Hf2TiSnS8, sheet | PBE | ionization potential: 6.33 eV
wurtzite InN in P6$_{3}$mc, #186, sheared by +2.25% between the [11-20] and [0001] axes | PBEsol | E$_{strain}$: 1.157 meV per atom | shear stress: 1.060 GPa
SrZrFe4 in F-43m, at 12 GPa | revPBE | D(E$_{F}$): 0.959 states/eV per atom | DOS spin polarization near E$_{F}$: -0.76 % | maximum local spin moment: 1.774 μ_B
K$_{3}$LaI$_{6}$ in Fm-3m, #225 | vdW-DF-cx | calculated E$_{gap}$: 3.35 eV
NbP in I4$_{1}$md, #109 | PBE | E$_{f}$: -1.05 eV/atom
Sc$_{2}$La in Fd-3m, #227 | PET-OMAD-S (machine-learned potential) | lowest zone-centre optic mode frequency (negative when imaginary): -134.8 1/cm
K$_{2}$PbSiTe$_{4}$ in C2/m, #12, +1.5% isotropic strain within the (001) plane | MACE-MPA-0 (machine-learned potential) | cell volume per atom: 34.8 Å^3/atom
HfGeSi2O8 in I-4m2 | PBE (remark: without LO-TO splitting) | top zone-centre optical mode: 1024 1/cm